Simulation summary

α-cristobalite SiO₂(101) with an F coverage of 4.9 nm⁻², etch step (*O)2SiF2 + Cl(g) → (*O)SiClF2 + *O• (Cl• breaking the Si-O back bond, from the Si side; once the site has reacted with 1 HF), surface area of 1.63 nm² per cell by transition-state theory on r2SCAN+rVV10 (remark: this method missed its lab check on barriers; semilocal DFT tends to lower or remove radicals' barriers; without the halogen atom's spin-orbit coupling) -> log10 r (r in s⁻¹ per free site) from the gas phase at 1 Torr, 25 °C -15.9, log10 r (r in s⁻¹ per free site) from the gas phase at 1 Torr, 250 °C -7.2, log10 r (r in s⁻¹ per free site) from the gas phase at 1 Torr, 600 °C -2.4